DFT results

the gas-phase dissociation ZnH(SiMe3)⁺ → ZnH + SiMe3⁺ by ωB97M-V//ωB97X-D3(BJ) (remark: not checked against measurements) => energy of dissociation at 0 K 0.99 eV
the gas-phase dissociation CF3CHFCHF2⁺ → CF3CHF + CHF2⁺, parent molecule: 1,1,1,2,3,3-hexafluoropropane by ωB97M-V//ωB97X-D3(BJ) (remark: not checked against measurements) => energy of dissociation at 0 K 0.77 eV
gas-phase dissociation GeHMe2Cl⁺ → GeHMeCl⁺ + CH3 by ωB97M-V//ωB97X-D3(BJ) (remark: not checked against measurements) => energy of dissociation at 0 K 0.94 eV
dissociation of gaseous SiH₃(OAc)⁻ into SiH₃ and OAc⁻ by ωB97M-V//ωB97X-D3(BJ) (remark: not checked against measurements; the ion is at best metastable) => energy of dissociation at 0 K 1.16 eV
gas-phase dissociation SiCl3(Me-amd)⁺ → SiCl3⁺ + Me-amd, Me-amd: N,N'-dimethylacetamidinato by ωB97M-V//ωB97X-D3(BJ) (remark: not checked against measurements) => energy of dissociation at 0 K 3.68 eV
the gas-phase dissociation Ir(NMe2)2⁻ → Ir(NMe2) + NMe2⁻ by ωB97M-V//ωB97X-D3(BJ) (remark: not checked against measurements) => energy of dissociation at 0 K 3.86 eV
the gas-phase dissociation NbEtCl4⁺ → NbCl4 + C2H5⁺ by ωB97M-V//ωB97X-D3(BJ) (remark: not checked against measurements) => energy of dissociation at 0 K 0.74 eV
gas-phase dissociation AlF3(py)⁺ → AlF2(py) + F⁺, py: pyridine by ωB97M-V//ωB97X-D3(BJ) (remark: not checked against measurements) => energy of dissociation at 0 K 14.09 eV
the gas-phase dissociation MoH(CO)4⁺ → Mo(CO)4 + H⁺ by ωB97M-V//ωB97X-D3(BJ) (remark: not checked against measurements) => energy of dissociation at 0 K 8.13 eV
gas-phase dissociation AlCl2(NEt2)⁺ → AlCl(NEt2)⁺ + Cl by ωB97M-V//ωB97X-D3(BJ) (remark: not checked against measurements) => energy of dissociation at 0 K 3.44 eV
I loss from SiClI⁺ to give SiCl⁺ in the gas phase by ωB97M-V//ωB97X-D3(BJ) (remark: not checked against measurements) => energy of dissociation at 0 K 0.91 eV
gas-phase dissociation HfCpF⁻ → HfF⁻ + Cp by ωB97M-V//ωB97X-D3(BJ) (remark: not checked against measurements) => energy of dissociation at 0 K 4.80 eV
gas-phase dissociation BCl2(dmp)⁺ → BCl(dmp) + Cl⁺, dmp: 3-dimethylaminopropyl by ωB97M-V//ωB97X-D3(BJ) (remark: not checked against measurements) => energy of dissociation at 0 K 9.38 eV
gas-phase fragmentation [GeH(OH)]⁺ → [GeH]⁺ + OH by ωB97M-V//ωB97X-D3(BJ) (remark: not checked against measurements) => energy of dissociation at 0 K 2.91 eV
gas-phase dissociation InMeI2⁺ → InI2 + CH3⁺ by ωB97M-V//ωB97X-D3(BJ) (remark: not checked against measurements) => energy of dissociation at 0 K 3.45 eV
gas-phase fragmentation reaction [Al(SiH₃)Cl]⁺ → [SiH₃]⁺ + AlCl by ωB97M-V//ωB97X-D3(BJ) (remark: not checked against measurements) => energy of dissociation at 0 K 2.17 eV
gas-phase dissociation SnCl4(SMe2)⁺ (in loosely held pieces) → SnCl4⁺ + Me2S by ωB97M-V//ωB97X-D3(BJ) (remark: not checked against measurements) => energy of dissociation at 0 K 3.07 eV
the gas-phase dissociation WOBr3⁺ → WOBr2 + Br⁺ by ωB97M-V//ωB97X-D3(BJ) (remark: not checked against measurements; a ground state's spin is unsure) => energy of dissociation at 0 K 6.80 eV
gas-phase dissociation Si(CH2SiMe3)F3⁺ → Si(CH2SiMe3)F2⁺ (rearranged) + F by ωB97M-V//ωB97X-D3(BJ) (remark: not checked against measurements) => energy of dissociation at 0 K 2.81 eV
gas-phase dissociation NbO(OMe)2⁺ → Nb(OMe)2 + O⁺ by ωB97M-V//ωB97X-D3(BJ) (remark: not checked against measurements) => energy of dissociation at 0 K 13.76 eV
dissociation of gaseous ZrCl₂(NH₂)⁺ into ZrCl(NH₂) and Cl⁺ by ωB97M-V//ωB97X-D3(BJ) (remark: not checked against measurements; a ground state's spin is unsure) => energy of dissociation at 0 K 11.30 eV
dissociation of AlH(OH)₂⁻ into Al(OH)₂⁻ and H in the gas phase by ωB97M-V//ωB97X-D3(BJ) (remark: not checked against measurements; the ion is at best metastable) => energy of dissociation at 0 K 2.08 eV
dissociation of gaseous WO₂Br⁺ into WOBr and O⁺ by ωB97M-V//ωB97X-D3(BJ) (remark: not checked against measurements) => energy of dissociation at 0 K 11.31 eV
gas-phase dissociation InMe3(PMe3)⁺ → InMe3 + PMe3⁺ by ωB97M-V//ωB97X-D3(BJ) (remark: not checked against measurements) => energy of dissociation at 0 K 1.28 eV
dissociation of SO₂F⁻ into SO₂⁻ and F in the gas phase by ωB97M-V//ωB97X-D3(BJ) (remark: not checked against measurements) => energy of dissociation at 0 K 4.51 eV
the gas-phase dissociation (CH2SiH2)3⁺ → C3H11Si3⁺ (SMILES [CH]1[SiH2]C[SiH2]C[SiH2]1) (rearranged) + H, parent molecule: 1,3,5-trisilacyclohexane by ωB97M-V//ωB97X-D3(BJ) (remark: not checked against measurements) => energy of dissociation at 0 K 0.61 eV
Cl loss from SiFClI₂⁺ to give SiFI₂⁺ in the gas phase by ωB97M-V//ωB97X-D3(BJ) (remark: not checked against measurements) => energy of dissociation at 0 K 2.50 eV
the gas-phase dissociation SbEtCl2⁺ → SbEtCl⁺ + Cl by ωB97M-V//ωB97X-D3(BJ) (remark: not checked against measurements) => energy of dissociation at 0 K 2.21 eV
gas-phase dissociation MoCp(NO)⁻ → Mo(NO) + Cp⁻ by ωB97M-V//ωB97X-D3(BJ) (remark: not checked against measurements; spin-contaminated) => energy of dissociation at 0 K 3.18 eV
breakup of the free negative ion Si₂HCl₅⁻ into SiCl₃SiHCl and Cl⁻ fragments, parent molecule: pentachlorodisilane by ωB97M-V//ωB97X-D3(BJ) (remark: not checked against measurements) => energy of dissociation at 0 K 2.11 eV
the gas-phase dissociation Co(OH)⁺ → Co⁺ + OH by ωB97M-V//ωB97X-D3(BJ) (remark: not checked against measurements) => energy of dissociation at 0 K 2.97 eV
the gas-phase dissociation Mo(iPrCp)2⁻ → Mo(iPrCp)⁻ + iPrCp by ωB97M-V//ωB97X-D3(BJ) (remark: not checked against measurements) => energy of dissociation at 0 K 5.13 eV